| crystal | space group | method | k²_max (thickness-shear mode) [%] | largest effective transverse piezoelectric coefficient of a clamped film [C m⁻²] | largest energy harvesting figure of merit e$_{31}$,f²/ε [GPa] |
|---|---|---|---|---|---|
| AgZn$_{2}$BO$_{4}$ | I$\bar{4}$2m | DFT-r2SCAN | 4.6 | 0.54 | 3.1 |
| chalcopyrite CuGaS$_{2}$ | - | DFT-r2SCAN | 0.1 | 0.09 | 0.1 |
| Co$_{2}$VO$_{3}$(PO$_{4}$) | Cm | r²SCAN+U and HSE06 | 19.2 | 1.72 | 17.9 |
| CaLaNS | R3m | DFT-r2SCAN | 11.7 | 1.34 | 8.0 |
| MgMnGa4Se8 | P-4 | r²SCAN+rVV10 and HSE06 | 0.7 | 0.16 | 0.33 |
| CaB$_{2}$C$_{6}$ | Fmm2 | DFT-r2SCAN | 1.6 | 0.94 | 5.2 |
| Ba$_{2}$In$_{2}$O$_{5}$ | Pmm2 | DFT-r2SCAN | 4.4 | 0.88 | 5.0 |
| CaTi2O2(PO4)2 | Fdd2 | DFT-r2SCAN | 4.3 | 0.62 | 1.8 |
| BeSnN2 | I-42d | DFT-r2SCAN | 0.4 | 0.41 | 1.6 |
| SrCaMgP2 | Cmc21 | r²SCAN+rVV10 and r²SCAN | 12.1 | 1.04 | 7.2 |
| CsClO$_{3}$ | R3m | DFT-r2SCAN | 2.1 | 0.07 | 0.1 |
| RhPS | P213 | DFT-r2SCAN | 0.1 | 0.16 | 0.16 |
| AuAsSe | Pca2$_{1}$ | r²SCAN+rVV10 and r²SCAN | 0.4 | 0.15 | 0.12 |
| half-Heusler TaRhSn | - | DFT-r2SCAN | 2.4 | 0.79 | 2.6 |
| C14H20Cl2N2Na2O7S2 | C2 | r²SCAN+rVV10 and r²SCAN | 1.1 | 0.09 | 0.24 |
| Al10Si2O19 | Pm | DFT-r2SCAN | 2.1 | 0.37 | 2.5 |
| PtGeTe | P2$_{1}$3 | DFT-r2SCAN | 0.1 | 0.14 | 0.07 |
| Ca$_{4}$Bi$_{2}$Te | I$\bar{4}$2d | r²SCAN+rVV10 and r²SCAN | 1.5 | 0.30 | 0.53 |
| NaLi$_{2}$AsO$_{4}$ | Pmn2$_{1}$ | DFT-r2SCAN | 12.1 | 0.76 | 9.9 |
| Aurivillius-phase SrBi$_{2}$Ta$_{2}$O$_{9}$ | Cmc2$_{1}$ | DFT-r2SCAN | 25.7 | 2.22 | 6.6 |
| TiV$_{2}$MoO$_{6}$ | R3 | r²SCAN+U and HSE06 | 31.8 | 3.26 | 46.6 |
| SrGaGeH | P3m1 | DFT-r2SCAN | 0.6 | 0.36 | 0.78 |
| TlSbP$_{2}$Se$_{6}$ | P2$_{1}$ | r²SCAN+rVV10 and r²SCAN | 3.3 | 0.31 | 0.49 |
| Cu2BeSiS4 | I-42m | DFT-r2SCAN | 0.3 | 0.11 | 0.2 |